Simulation summary

Q: What does LDA give for the (010) surface of ScGaN2 (space group Pmmn) (9.0 Å film) (remark: doubtful: it includes the strain energy of another functional's geometry)?
A: The surface energy is 1.23 J/m2.